Simulation summary

SnZrNb2S8 (P3m1), +0.8% biaxial strain in the (0001) plane by PBE+D3(BJ) → lattice strain Δd/d_0 of the (0001) planes -0.369 %
GeIn2O7Si (Cm, monoclinic) by DFT-PBEsol → calculated lowest direct band-gap energy E_dir 2.474 eV
TiO2-II (Pbcn), -0.5% uniaxial strain along [001] by DFT (LDA) → distance from O to its farthest first-shell neighbor 2.058 angstrom, avg. transverse strain ε_T 0.165 %
barium lead titanium oxide BaPbTi2O6 (P4/mmm, tetragonal) by DFT-r2SCAN → mass density 7.123 g/cm3, ⟨d_NN⟩ 2.141 angstrom, a-axis length 3.971 angstrom, lattice parameter c 7.929 angstrom, average nearest-neighbor distance at the 6-coordinate Ti site 1.984 angstrom
Sn3SSe5, sheet, +1% biaxial strain in its plane by GLLB-SC (remark: doubtful) → effective mass of electrons 0.35 m_0
intermetallic Au4AgIn2Sn (Pmm2, orthorhombic), uniaxially strained by -1.5% along [100] by DFT-PBEsol → atomic volume 19.8 Å3/atom
ruthenium diselenide (RuSe2) (Pnnm, orthorhombic) by B3LYP → calculated VBM–CBM gap 1.78 eV [experiment: RuSe2 (Pa-3): band gap = 0.9 eV]
IRbS4 (F-43m, cubic) by MACE-MPA-0 (machine-learned potential) → atomic volume 47.8 Å3/atom